Calculated properties

Q: What does LDA give for the (11-20) ordered Mg$_{0.4}$Cd$_{0.6}$S surface in R-3m (film 7.5 angstroms in thickness)?
A: The electron affinity (EA) is 4.84 eV.

Task: estimate the GGA-PBEsol result for the (100) surface of CsRbH2Cl4 in I422 (3.6 Å film).
Answer: electron affinity (EA) 1.60 eV

Q: What does BEEF-vdW give for a nanosheet of InSbTe$_3$ in Pnma (2L)?
A: The electron affinity (EA) is 4.59 eV.

Q: What does r²SCAN give for the (001) surface of SnZnO2 in P-1 (4.4 Å film)?
A: The electron affinity (EA) is 2.93 eV.

Task: estimate the r²SCAN result for the (101) surface of Li$_2$O (lithium oxide) in P4$_2$/mnm (film 12.4 angstroms in thickness).
Answer: electron affinity (EA) 0.80 eV

Q: What does LDA give for the (101) ordered PbSe$_{0.5}$Te$_{0.5}$ surface in I4$_1$/amd (film 11.2 angstroms in thickness)?
A: The electron affinity (EA) is 4.05 eV.

Q: What does HSE give for a sheet of Sn2HfF8?
A: The electron affinity (EA) is 1.37 eV.

Task: estimate the GGA-PBEsol result for a (010) film of Pb3Sn2Se5 (about 9 Å thick ({100} on the underlying cubic axes)).
Answer: electron affinity (EA) 3.82 eV